First-principles data

an isolated pair of neutral B and In atoms, lowest electronic state found
functional: scalar-relativistic r2SCAN
ε_HOMO(R = 0.125 Å): -7.71 eV
ε_HOMO(R = 0.15 Å): -7.66 eV
ε_HOMO(R = 0.2 Å): -5.42 eV
ε_HOMO(R = 0.25 Å): -5.46 eV
ε_HOMO(R = 0.3 Å): -5.61 eV
ε_HOMO(R = 0.35 Å): -5.73 eV